First-principles data

1. NbWS3Se (space group P3m1): r²SCAN+rVV10 lattice parameter a 3.286 Å, cell length c 24.96 Å